Crystal, Space group, System, Functional, Remark, Result
amorphous In-Ga oxide (In:Ga = 1:5), -, "Ga atom (bonded to 5 O; to 4 O without the defect; 3.81 Å from the defect) at an O vacancy with one H 2.9 Å away (charge -1; as H on metal; the missing O was bonded to 4 Ga; the metals nearest to the vacant site are Ga at 1.4 Å, Ga at 1.5 Å, Ga at 2.4 Å, Ga at 3.5 Å and Ga at 3.8 Å)", r2SCAN, "not checked against measurements; a learned potential made the glass; metals trap two of the electrons, and in HSE06 such forms are almost never as stable as charge +1; without the cell's charged background, about 0.2 eV higher per unit of positive charge; with the core hole its sign may differ", initial-state Ga 1s binding-energy shift (relative to its element's mean in the defect-free film) -0.49 eV; initial-state Ga 1s binding-energy shift (relative to the same atom without the defect) -0.29 eV
O vacancy with 2 N in place of 2 O beside it near the interface of amorphous SiO2 on β-Ga2O3(-201), -, "β-Ga2O3, 1.0 Å from interface 1", HSE06, one site in one model; shallow levels aren't counted; involves a charge at which two N have bonded as N2 or its anion; the defect moves or rebonds away from this site; includes a wider rearrangement of the stack, stable charge with the Fermi level at the VBM of β-Ga2O3 4 e; stable charge with the Fermi level at the CBM of β-Ga2O3 0.00 e
clean monoclinic HfO2(-111) surface, -, "N atom (in C6H18N3Zr; bonded to 2 C and Zr) of the adsorbed product of the step Zr(NMe2)4 → Zr(NMe2)3* + NMe2*, surface concentration Γ = 0.76 nm⁻²", r2SCAN+rVV10, the product may have lower forms, shortest bond length N-C 1.45 Å; longest bond length N-C 1.46 Å; bond length N-Zr 2.05 Å; height above the adsorbate-free surface's top heavy atom 3.0 Å
"ZnO (hexagonal, P63mc) with 6.25% Hf occupancy on the Zn site (2.6×10²¹ cm⁻³)", -, "periodic array of neutral dopants, at the undoped r2SCAN lattice, a competing form, site symmetry 3m", r2SCAN, not checked against measurements, energy relative to the preferred form with site symmetry 3m 0.02 eV; mean nearest-neighbor distance of Hf 1.961 Å; shortest nearest-neighbor distance of Hf 1.955 Å; longest nearest-neighbor distance of Hf 1.963 Å; displacement of Hf from the lattice site 0.13 Å
C, Fd-3m, "Al on C's site next to Be on C's site, charge +1, spin 1, about C3v symmetry, nucleus: Be with 6 C at 1.66 to 1.85 Å and 1 Al at 1.94 Å, part of the defect, 3.46 Å from the atom with the most spin", PBEsol on HSE06 geometries, -, isotropic ⁹Be hyperfine coupling a 0.58 MHz; axial ⁹Be hyperfine coupling b (A∥ = a + 2b) 0.10 MHz; quadrupole coupling eQVzz/h of ⁹Be 1.12 MHz; net spin on the atom (in its Voronoi cell) 0.021 electrons
reaction ZrF* + H* → Zr* + HF* on Al-terminated D023-ZrAl3(110), -, -, optB88-vdW//rev-vdW-DF2, "the same calculation in rev-vdW-DF2 missed its lab check; the saddle is only one stage's, and another may be higher; DFT didn't follow the whole path", activation barrier from the separately adsorbed reactants 2.69 eV
amorphous In-Ga-Zn-O (In:Ga:Zn = 10:1:1), -, "6 Zn atoms, undefected host, quenched structure no. 7", r2SCAN, not checked against measurements; a learned potential made the glass, "mean initial-state Zn 1s binding-energy shift (of the 6 bonded to 4 O, relative to the mean of all) 0.00 eV"
B3 aluminum arsenide, -, "complex formed by Si at the Al position and Si at the Al position, charge 0, atom: As with 1 Si at 2.34 Å and 2 Al at 2.46 Å, 2.3 Å from the defect", r2SCAN, -, Bader charge of As (ground state) -1.41 e; change in the Bader charge of As (from the perfect crystal) 0.58 e
zinc-blende GaP, F-43m, "N on P's site next to S on P's site, charge 0, spin 1/2, about Cs symmetry, nucleus: Ga with 1 N at 2.05 Å, 2 P at 2.43 to 2.44 Å and 1 S at 2.59 Å, with the most spin", r2SCAN on HSE06 geometries, this charge is never the stable one; the isotropic part lacks core polarization; in a test radical the isotropic part was over 25% off the all-electron value, isotropic ⁶⁹Ga hyperfine coupling a 2067 MHz; axial ⁶⁹Ga hyperfine coupling b (A∥ = a + 2b) 17.1 MHz
"fluorinated monoclinic HfO2(-111), with 18.3 F per nm²", -, "reaction Hf* + F* + HCl(g) → HfCl* + HF(g) at a top Hf atom (originally bonded to 6 F; already out on the surface, 6.3 Å from its lattice site), in a rebuilt form of the surface, 1.31 nm² cell", rev-vdW-DF2//r2SCAN+rVV10, "not checked against measurements; the surface has many rebuilt forms, and lower ones may exist; the surface is metastable, as it has a lower form", reaction energy of the ligand's uptake 0.25 eV
otherwise clean Si(001)-2×1 under +1.5% in-plane strain, -, "reaction SiH2* → SiH* + H* (decomposition of an adsorbed fragment; the group's H moves to a surface Si atom that is two bonds from its site) bridging the two atoms of one dimer (Si and Si), slab model with a 2.44 nm² lateral cell", rev-vdW-DF2//r2SCAN+rVV10, r2SCAN+rVV10 missed its lab check on barriers; the path was followed in a higher electronic state, activation barrier 1.01 eV; reverse barrier 0.86 eV
Cu(Me-amd) adsorbed on Al/Cu-terminated θ-CuAl2(101), -, "Me-amd: N,N'-dimethylacetamidinate", RPBE//rev-vdW-DF2, the same calculation in rev-vdW-DF2 missed its lab check, "adsorption energy (negative if bound) -3.41 eV; formation energy (against Cu(s), CH4(g), NH3(g) and H2(g)) 4.55 eV"
"clean NiSi(010) (Pnma setting, b the shortest axis)", -, "surface Ni atom (bonded to 4 Si, and to C of the adsorbate; 0.1 Å above the adsorbate-free surface's top heavy atom) beside intact adsorbed CpH, surface concentration Γ = 0.89 nm⁻²", PBEsol ΔSCF on r2SCAN+rVV10 geometries, "its lab check passed, but had no case like this; the thin slab distorts; the surface is metastable, as it has a lower form", core-level Ni 2p3/2 binding-energy shift (relative to the substrate's own line) -0.78 eV
OH-terminated α-cristobalite SiO2(101) with 4.9 single Si-OH groups per nm², -, "band of the Si-O stretch of O bonded to Ir and Si (mixed with the rock of CH2 bonded to two C; 2 modes per cell) at the reacting site after the step O-H* + Ir(EtCp)(cod) → O-Ir(cod)* + EtCpH (cod = 1,5-cyclooctadiene), computational cell 1.6 nm² in area", rev-vdW-DF2, the product may have lower forms, mean length of the stretching bonds 1.607 Å
clean AlN(10-10) slab, -, "N atom (bonded to 2 C and Hf, and to Al of the surface; one of 3 alike) of intact adsorbed Hf(NEtMe)4, surface concentration Γ = 0.59 nm⁻²", HSE06 ΔSCF on r2SCAN+rVV10 geometries, "not checked against measurements; partly dissociated, with a bond stretched by over 18%; at best metastable, as a reacted form is lower", core-level N 1s binding-energy shift (relative to N bonded to 2 C and Hf in gaseous Hf(NEtMe)4) 0.54 eV
an N vacancy with added OH near the interface of Si3N4 on the polar faces of GaN, -, "1.4 Å into the GaN from interface 1, the Ga face, (0001), of GaN against Si3N4", r2SCAN, one site in one model; the passivant doesn't stay bonded at the defect; includes a wider rearrangement of the stack; the same calculation in HSE06 missed its lab check, transition level above valence band of GaN (+2/0) 1.25 eV